Computed values

At the rev-vdW-DF2 level, SnSiGe2 (space group #186) (at a (0001) biaxial strain of +0.8%, indices referred to the ordered structure's axes) shows a near-Fermi-level density of states (DOS, window half-width ≈ 0.4 eV) of 0.084 states/eV per atom.
According to DFT (r2SCAN), TaNbCN (space group #156) (-0.5% biaxial strain in the (0001) plane) has a near-Fermi-level density of states (DOS, window half-width ≈ 0.4 eV) of 0.376 states/eV per atom.
At the DFT-PBE level, Al substituting for Ge in TiTaSiGe (space group Pmm2) (25% Al) shows a near-Fermi-level density of states (DOS, window half-width ≈ 0.4 eV) of 0.509 states/eV per atom.
According to DFT (LDA), boron substituting for carbon (next to 3 Si and 1 W) in WSiC2 (space group #156) (1/16 substitution) has a near-Fermi-level density of states (DOS, window half-width ≈ 0.4 eV) of 0.342 states/eV per atom.
At the PBE+D3(BJ) level, HfTi4S5Se5 (space group #156) (remark: doubtful) shows a near-Fermi-level density of states (DOS, window half-width ≈ 0.4 eV) of 0.272 states/eV per atom.
According to optB88-vdW, As substituting for S in Cd3SSe2 (space group P-3m1) (1 in 4) (remark: doubtful) has a near-Fermi-level density of states (DOS, window half-width ≈ 0.4 eV) of 0.263 states/eV per atom.
According to DFT-PBEsol, Ga4P3N (space group #215) has a near-Fermi-level density of states (DOS, window half-width ≈ 0.4 eV) of 0.043 states/eV per atom and an alloy formation enthalpy from the F-43m parent compounds GaP and GaN of 151.7 meV/atom.
According to PBE+D3(BJ), WVS4 (space group #187) has a near-Fermi-level density of states (DOS, window half-width ≈ 0.4 eV) of 0.296 states/eV per atom, a DOS spin polarization near EF of -19.20 % and a largest atomic spin magnetic moment of 0.605 μB.
According to DFT-PBEsol, a neutral Ti-on-Al antisite in Ti2AlC MAX phase (space group P63/mmc) (32-atom cell) has a near-Fermi-level density of states (DOS, window half-width ≈ 0.4 eV) of 0.535 states/eV per atom.
At the DFT-PBE level, a neutral vacancy on the ruthenium sublattice in HfTiRuN3 (space group #156) (supercell of 24 atoms) (remark: doubtful) shows a near-Fermi-level density of states (DOS, window half-width ≈ 0.4 eV) of 0.319 states/eV per atom.
At the DFT-PBE level, r-TiAl2 shows a near-Fermi-level density of states (DOS, window half-width ≈ 0.4 eV) of 0.463 states/eV per atom.
According to DFT-PBE, chlorine substituting for oxygen (next to 2 W) in WReO6 (space group #123) (x_Cl = 8.33%) has a near-Fermi-level density of states (DOS, window half-width ≈ 0.4 eV) of 0.236 states/eV per atom.
At the SCAN level, antimony substituting for tellurium in CuBiOTe (space group #129) (1/8 substitution) shows a near-Fermi-level density of states (DOS, window half-width ≈ 0.4 eV) of 0.170 states/eV per atom.
At the AM05 level, WMoN2 (space group #156) shows a near-Fermi-level density of states (DOS, window half-width ≈ 0.4 eV) of 0.396 states/eV per atom.
According to SCAN, a neutral Ta-on-Al antisite (site 2 of 6) in TiTa2NbAl12 (space group Pmmm) (32-atom cell) has a near-Fermi-level density of states (DOS, window half-width ≈ 0.4 eV) of 0.283 states/eV per atom.
According to DFT (r2SCAN), neutral interstitial cobalt in CoNi3Si8 (space group #221) (supercell of 24 atoms) has a near-Fermi-level density of states (DOS, window half-width ≈ 0.4 eV) of 0.170 states/eV per atom.
According to DFT-PBE, a neutral vacancy on the titanium sublattice in HfTi2N3 (space group #139) (supercell of 30 atoms) has a near-Fermi-level density of states (DOS, window half-width ≈ 0.4 eV) of 0.288 states/eV per atom.
At the DFT-PBE level, a neutral Cu vacancy in MgCuO2 (space group I41/amd) (32-atom cell) shows a near-Fermi-level density of states (DOS, window half-width ≈ 0.4 eV) of 0.327 states/eV per atom.
According to rev-vdW-DF2, HfTa2Nb3N6 (space group #6) has a near-Fermi-level density of states (DOS, window half-width ≈ 0.4 eV) of 0.280 states/eV per atom.
At the DFT (r2SCAN) level, a neutral aluminum antisite on the copper site in CoCuAl2 (space group #123) (supercell of 32 atoms) shows a near-Fermi-level density of states (DOS, window half-width ≈ 0.4 eV) of 0.245 states/eV per atom, a DOS spin polarization near EF of 1.67 %, a total spin magnetic moment of the cell of 4.963 μB and a largest atomic spin magnetic moment of 0.807 μB.
According to DFT (LDA), TaW3S8 (space group Pmm2) has a near-Fermi-level density of states (DOS, window half-width ≈ 0.4 eV) of 0.260 states/eV per atom.
According to DFT-PBE, chlorine substituting for sulfur (site 2 of 3) in WNbS3Te (space group #156) (1/12 substitution) (remark: doubtful) has a near-Fermi-level density of states (DOS, window half-width ≈ 0.4 eV) of 0.626 states/eV per atom.
At the DFT (r2SCAN) level, gold substituting for copper in Be8Cu2MgCd (space group #115) (1/8 substitution) shows a near-Fermi-level density of states (DOS, window half-width ≈ 0.4 eV) of 0.168 states/eV per atom.
At the DFT-PBEsol level, Si5C3Ge2 (space group #8) shows a near-Fermi-level density of states (DOS, window half-width ≈ 0.4 eV) of 0.206 states/eV per atom.